Formula  System  Method  Remark  Change in C 1s binding energy from that of C bonded to one Si and 3 H in bis(dimethylamino)dimethylsilane vapour [eV]
OH-terminated α-cristobalite SiO2(101) bearing 4.9 single Si–OH groups per square nanometer  C atom (in C4H12NO3Si; bonded to 3 H and O) of the adsorbed product of the step O-SiMe2(NMe2)* + O3 → O-SiMe(NMe2)(OOOMe)* (earlier: SiMe2(NMe2)2 binds at O-H and loses NMe2 as HNMe2), areal coverage of 0.61 per square nanometer  PBEsol ΔSCF on r2SCAN+rVV10 geometries  not checked against measurements; the product may have lower forms  1.85